{"formula": "silver manganese fluoride AgMnF6", "sg": "P-1", "xc": "r2SCAN+U", "calculated band gap [eV]": 0.62}
{"formula": "HfOS", "sg": "P213", "xc": "HSE06", "calculated band gap [eV]": 3.99}
{"formula": "titanium molybdenum nitride Ti3MoN4", "sg": "Pm-3m", "xc": "r2SCAN", "calculated band gap [eV]": 0.00}
{"formula": "Ge2TeSe", "sg": "R-3m", "xc": "r2SCAN+rVV10", "calculated band gap [eV]": 0.20}
{"formula": "lanthanum rhodium phosphide LaRh2P2", "sg": "P4/nmm", "xc": "r2SCAN", "calculated band gap [eV]": 0.00}
{"formula": "cobalt silicide Co3Si", "sg": "P63/mmc", "measured": "Co3Si (phase not stated): band gap = 0 eV (metallic, no gap)", "xc": "revTPSS", "calculated band gap [eV]": 0.00}
{"formula": "lithium tin fluoride LiSnF5", "sg": "C2/c", "xc": "HSE06", "calculated band gap [eV]": 6.89}
{"formula": "CaMgSi2O6 diopside", "xc": "HSE06", "calculated band gap [eV]": 7.03}